Computed values

With HSE06 on r2SCAN geometries, we obtain for cleavage along the (111) plane of SrO in Fm$\bar{3}$m (cleaved between atomic layers 1.49 Å apart, one surface Sr-terminated and the other O-terminated) (remark: not checked against measurements; may depend on the slab's thickness; may be of another magnetic state) an ideal work of separation to form two surfaces relaxed with (1×1) periodicity of 6.61 J m-2.
Calculations on an O atom (neighbours In at 2.10 Å (which has 5 O), In at 2.16 Å (5 O), In at 2.20 Å (5 O), In at 2.62 Å (6 O); 2.66 Å from the defect) at an O vacancy holding one H (charge +1; as H on metal; the missing O was bonded to 2 In and 2 Zn; nearest metals Zn at 2.0 Å, In at 2.1 Å, Zn at 2.1 Å, In at 2.5 Å and Zn at 2.9 Å) in amorphous indium-zinc oxide (1:2 In:Zn) with r2SCAN ΔSCF (remark: not checked against measurements; a learned potential made the glass; without the cell's charged background, about 0.2 eV higher per unit of positive charge) yield an O 1s core-level binding energy shift relative to the O average in the defect-free film of -0.06 eV.
Calculations on the gas-phase oxidative addition Cu(hfac) + H2O → CuH(hfac)(OH) (hfac: hexafluoroacetylacetonate) with ωB97M-V//ωB97X-D3(BJ) yield a κ$_{Eckart}$ (highest TS, 100 °C) of 1, a κ$_{Eckart}$ (highest TS, 200 °C) of 1, a κ$_{Eckart}$ (highest TS, 300 °C) of 1 and a κ$_{Eckart}$ (highest TS, 400 °C) of 1.
Calculations on initially bare Nb(110), after adsorbing 4.3 Br per nm² (0.92 nm² cell) with r2SCAN+rVV10 (remark: this method missed its lab check on level shifts) yield an electron work function of 4.17 eV and a work-function difference, modified minus unmodified surface of -0.52 eV.